{"formula": "a-InZnO (In:Zn = 2:1)", "case": "O atom (bonded to 2 In and 2 Zn; 3.27 Å from the defect) at an O vacancy (charge 0; the missing O was bonded to 3 In; nearest metals In at 1.6 Å, In at 2.0 Å, In at 2.4 Å, Zn at 3.1 Å and In at 3.5 Å)", "xc": "LAK on r²SCAN geometries", "remark": "such values missed their lab check; a learned potential made the glass", "¹⁷O QCC (C_Q) [MHz]": -1.49}
{"formula": "BiSbTe₃", "sg": "P2/m", "case": "Ti-on-Sb substitution, ordered alloy", "xc": "r²SCAN+rVV10", "net atomic charge of Ti from Bader analysis, defect charge state +1 [e]": 1.54, "net atomic charge of Ti from Bader analysis, defect charge state 0 [e]": 1.44}
{"formula": "rutile cell of 8 TiO₂ formula units with 2 Ti replaced with La and 2 Li inserted interstitially", "case": "lowest-energy configuration in the search, zero-stress geometry, symmetry P1, a ≤ b along the parent rutile axes", "xc": "PBEsol on r²SCAN+rVV10 geometries", "remark": "this method missed its lab check; the rutile cell is partly reconstructed", "aa component of the electronic dielectric tensor": 4.92, "ε_∞ (E ∥ b)": 4.81, "optical-frequency dielectric constant for E ∥ c": 5.07}
{"formula": "iridium(111) carrying a quarter monolayer of oxygen in fcc hollows, (2×2)", "case": "band of the symmetric Ir-O stretch of OH bonded to two Ir (one mode per cell) at the reacting site after the step RuCp2 → C10H9Ru* + H* (RuCp2 dissociates at a C-H bond of a ring), cell covering 1.0 square nanometres", "xc": "rev-vdW-DF2", "remark": "not checked against measurements; the product may have lower forms", "integrated IR absorption intensity per cell, polarised along the surface normal [km/mol]": 3.5}